Calculated properties

| Compound | Symmetry | Case | Functional | Remark | Result | expt. |
|---|---|---|---|---|---|---|
| NbC | Immm | on the lattice of NbB | GGA-PBEsol | - | bulk elastic modulus 290 GPa | unstrained NbC (Fm-3m): bulk modulus 296 GPa |
| monoclinic Ge2H7NS | Cc, #9 | - | GW (G0W0@HSE06) | - | calculated VBM–CBM gap 5.09 eV | - |
| triclinic PtSCl2 | P-1, #2 | ε_biax = -2.4% in the (100) plane | rev-vdW-DF2 | - | strain-induced change in total energy 2.814 meV per atom; ⟨σ∥⟩ (tension positive) -0.758 GPa | - |
| InAl2P3 | C2/m | at 1.5 GPa | LDA | doubtful | hole conductivity effective mass (directional harmonic mean) 0.323 m_0 | - |
| NaCl-type UAs | - | - | HSE | doubtful | relative total energy (Pm-3m phase taken as zero) -256.1 meV per atom | - |
| cubic Bi2Si2O7 | Fd-3m, #227 | - | mBJ | - | calculated VBM–CBM gap 3.88 eV | - |
| tetragonal La-Rh-Pt-Sn compound La2RhPt3Sn4 | P-4m2, #115 | at p = 6 GPa | GGA-PBEsol | - | density of states N(E) averaged over approximately EF ± 0.2 eV 0.632 states/eV per atom | - |
| orthorhombic BiNbO4 (bismuth niobium oxide) | Cmc2_1, #36 | ε_biax = +0.75% in the (001) plane | GGA-PBEsol | - | me* 0.78 m_0 | - |